## undercoordinated Si atom with three O neighbours near the interface in model 2 of SiO2 on Si(001), 2.6 Å into the amorphous SiO2 from interface 1, total charge 0, reaction: Si• + NH3 → Si-NH2 + H
HSE results
remark: one path at one site in one model; the bonds that change differ from those named; the released atom ends up bonded, not free; only one step of a longer route, starting from an intermediate; not checked against measurements
reverse barrier: 0.91 eV

## Si(111):F (1 F per top Si), etch step (*Si)2SiF2 + Br2(g) → (*Si)SiBrF2 + *SiBr (Br2 breaking the Si-Si back bond; once the site has reacted with 1 F2), cell area 1.15 nm²
HSE06-D3(BJ)//r2SCAN+rVV10 results
remark: r2SCAN+rVV10 missed its lab check on barriers; a lower path may exist; an adsorbed atom starts beneath the surface; other bonds change too
reverse barrier: 1.71 eV

## GaN(10-10) with each surface Ga terminated by one F and each surface N by one H, etch step *Ga + *NH2 + HF(g) → *Ga-F + NH3(g) (HF turning NH2 into NH3; once the site has reacted with 1 HF), cell area 0.99 nm²
RPBE//r2SCAN+rVV10 results
remark: not checked against measurements; a higher saddle may lie on the way; the saddle covers only a later part of the step; the saddle covers only part of the step
reverse barrier (from the adsorbed products): 1.05 eV

## adsorbate-free GaP(110), etch step *Ga + *PH2 + HBr(g) → *Ga-Br + PH3(g) (HBr turning PH2 into PH3; once the site has reacted with 2 HBr), 1.25 nm² supercell
HSE06-D3(BJ)//r2SCAN+rVV10 results
remark: not checked against measurements; a higher saddle may lie on the way; the saddle covers only a later part of the step; the saddle covers only part of the step
reverse barrier (from the adsorbed products): 0.73 eV

## α-cristobalite SiO2(101) with 4.9 single silanols per nm², etch step (*CH2)2(*O)SiF + HF(g) + NH3(g) → (*CH2)(*O)SiF2 + *CH3 + NH3(g) (HF breaking the Si-C back bond, with NH3 as the proton's relay; CH2 in place of two of the site's O neighbours), 1.63 nm² cell
ωB97M-V//r2SCAN+rVV10 results
remark: r2SCAN+rVV10 missed its lab check on barriers; a higher saddle may lie on the way; the saddle covers only a later part of the step; the saddle covers only part of the step
reverse barrier (from the adsorbed products): 1.74 eV

## β-Si3N4(0001) with 6.0 OH and 6.0 NH per nm², etch step (*N)2(*NH)Si(OH) + HF(g) + NH3(g) → (*N)2(*NH)SiF + H2O(g) + NH3(g) (HF replacing OH, with NH3 as the proton's relay), 1.50 nm² cell
HSE06-D3(BJ)//r2SCAN+rVV10 with a ωB97M-V cluster correction results
remark: r2SCAN+rVV10 missed its lab check on barriers; a higher saddle may lie on the way; a lower path may exist; the saddle covers only a later part of the step; the saddle covers only part of the step; the surface is metastable, as it has a lower form
reverse barrier (from the adsorbed products): 1.40 eV

## LaF3(0001) surface, ligand transfer F* + SiF2Cl2 → Cl* + SiF3Cl, which hands Cl to a top La atom (originally bonded to 9 F), 1.33 nm² supercell
ωB97M-V//r2SCAN+rVV10 results
remark: r2SCAN+rVV10 missed its lab check on barriers; a higher saddle may lie on the way; other bonds change too; the saddle covers only part of the step
reverse barrier (from the adsorbed products): 0.83 eV

## an As dangling bond (backed by three Ga) near the interface of HfO2 on GaAs(110), 1.2 Å into the GaAs from interface 2, the lower (110) face of GaAs against HfO2, total charge 0, reaction: As• + NH3 → As-NH2 + H
r²SCAN results
remark: one path at one site in one model; the released atom ends up bonded, not free; the climb out of an intermediate well exceeds this barrier; more than one step, with one saddle converged; not checked against measurements
reverse barrier: 0.35 eV